r2SCAN+rVV10 predicts that monoclinic Ge3AsTe6 [P21/m] has a plasma frequency of 1.88 eV, a rms Fermi velocity of 3.66 ×10⁵ m/s, a resistivity times mean free path of 54.4 ×10⁻¹⁶ Ω m², a lowest plasma frequency of 1.29 eV, a highest plasma frequency of 2.58 eV and a resistivity times mean free path along best axis of 30.6 ×10⁻¹⁶ Ω m².